Calculated properties

## CuAl [C2/m, monoclinic], complex formed by a vacant copper site and a fluorine interstitial defect, vacancy on the 4i Cu site whose nearest neighbor is Al at 2.49 Å, cell with β = 125°
r2SCAN + defect scattering theory results
remark: not checked against measurements
direction-averaged residual resistivity per atomic percent in the dilute limit: 12.7 μΩ cm per at.%
residual resistivity increase per at.% of defects along [100], dilute limit: 15.5 μΩ cm per at.%
dρ_0,b/dc (c → 0): 9.86 μΩ cm per at.%
residual resistivity increase per at.% of defects along [001], dilute limit: 12.0 μΩ cm per at.%

## vacuum-separated HfO2 (111) slab containing 6 cation layers and constructed from the monoclinic structure (space group P21/c), bare, doped with 2 N for O and 1 O vacancy per 49 Å² cell, dopants in the second cation layer
one-shot HSE06 on r2SCAN+rVV10 orbitals and geometries results
remark: not checked against measurements; includes a lasting rearrangement of the host; includes a move of the O vacancy to the surface; the k-mesh can miss a band edge
IE (dopant-side face): 6.94 eV
IP (far surface): 7.71 eV
surface electron affinity on the side of the slab closer to the dopants: 1.94 eV
electron affinity of the far surface: 2.72 eV
calculated band gap (counting any surface states): 4.99 eV

## amorphous In-Ga-Zn oxide (In:Ga:Zn = 3:1:1), O atom (bonded to 2 In, 1 Ga and 1 Zn; 2.82 Å from the defect) at interstitial H (charge -1; as a hydroxyl; nearest metals Zn at 2.3 Å, In at 2.4 Å, In at 2.5 Å, In at 3.0 Å and In at 3.2 Å)
LAK on r2SCAN geometries results
remark: such values missed their lab check; a learned potential made the glass; it may ionize in a larger cell; metals trap two of the electrons, and in HSE06 such forms are almost never as stable as charge +1
electric quadrupole coupling constant C_Q of the O-17 nucleus: -3.28 MHz

## product complex of the vapor-phase ligand redistribution TiI4 + Ga(CH3)3 → Ti(CH3)I3 + Ga(CH3)2I, singlet
r2SCAN-D4//ωB97X-D3(BJ) results
remark: not checked against measurements
H_rel (298 K, separated reactants as zero): -25.4 kJ mol⁻¹

## 2H-MoSe2, platinum incorporated on the molybdenum sublattice
r2SCAN+rVV10 with HSE06 band edges results
maximum stable charge state: 1 e

## NH2 adsorbed on the Mo(321) surface precovered with 14.4 × 10^14 NH/cm², 1.11 nm² cell
rev-vdW-DF2 results
remark: this method missed its lab check on clean surfaces; the search may have missed a lower arrangement of the layer
E_form using NH3 gas and H2 gas as references: -1.32 eV
ΔE_ads relative to the clean surface (positive = weaker adsorption): 0.40 eV

## substitutional Ru_Ni at the coincidence boundary between NiAl (110) and N-terminated wz-AlN (000-1), one solute atom per 0.93 nm², matched at 8:11 surface cells, rotated by 12.4°, AlN strained by 3.7% and -2.7%
r2SCAN results
remark: not checked against measurements; an idealized interface, with no sites tried inside the AlN
segregation energy at the most stable site, relative to a substitutional site in bulk NiAl (negative = favorable segregation): -0.27 eV

## Cl-passivated 2×1 Ge(100) surface with each dimer atom capped by a single Cl, one impact of a neutral 25 eV Ar atom, incident along the normal, on a line that passes 0.71 Å from Ge 2.6 Å below the top and 1.29 Å from Ge 4.0 Å below the top, slab at 0 K, at the moment of the greatest force on the projectile
r2SCAN molecular dynamics results
remark: one trajectory, not a mean
force F exerted on the projectile: 39.8 eV/Å
distance between the projectile and the nearest Ge atom: 1.58 angstrom
depth of the projectile relative to the highest host atom (positive below, negative above): 1.13 angstrom
projectile's kinetic energy: 2.28 eV